HSE06 hybrid DFT run on zircon-type HfSiO4, diffusion of interstitial Ni, q = +2, unpaired electrons: 2 (remark: this method missed its lab check) finished: migration energy E_m parallel to [0 0 1] = 0.79 eV
r2SCAN with HSE06 band edges run on NbLaNaKO5 [P4/nmm, no. 129], N-for-O substitution, Wyckoff 2c, x = 0.25, y = 0.25, z = 0.97, in the chemical potential limit that most favors the defect finished: formation energy (E_F = E_g/2) = 1.41 eV
r2SCAN meta-GGA run on CrNb2B2 [P4/mbm, no. 127], (201) surface plane, top layer B, then Nb finished: work function Φ = 4.3 eV
r2SCAN meta-GGA run on RuMgLa4 [F-43m, no. 216], La–Mg exchange defect, charge: 0 finished: antisite pair formation energy (nearby sites) = 0.70 eV
r2SCAN meta-GGA run on Ca2Pd2Al [C2/c], (001) surface, ending in Al over Ca and, on the other side, ending in Ca over 2 Pd finished: mean specific surface energy = 1.17 J/m², mean tensile surface stress τ (in-plane average) = 1.1 N/m
r2SCAN meta-GGA run on InZr2N MAX phase finished: ΔH_f = -1.2 eV/atom
r2SCAN+rVV10 run on Cd2TeSe [P-4m2], (100) surface, ending in CdTe over CdSe and, on the other side, ending in CdSe over CdTe finished: mean specific surface energy = 0.40 J/m², mean tensile surface stress τ (in-plane average) = 0.3 N/m
r2SCAN meta-GGA run on Rb2CsSiF7 [P4/mbm, no. 127], neutral vacant F site, F-rich growth, Wyckoff site 2b at x = 0, y = 0, z = 0.5 finished: energy of formation with atoms fixed at their unrelaxed positions = 6.49 eV, ΔM_net = 1 Bohr magnetons